Computed values

| Crystal | Symmetry | Functional | V/N [Å³ per atom] |
|---|---|---|---|
| monoclinic CsCoCl₄ | C2/c | r2SCAN+U | 28.8 |
| rhombohedral La₂Ni₁₄Si₃ | R3̄m | r2SCAN meta-GGA | 12.6 |
| monoclinic Rb₃ErO₃ | C2/m | r2SCAN meta-GGA | 23.5 |
| PtSnI6 | R3 | vdW-DF2 | 43.1 |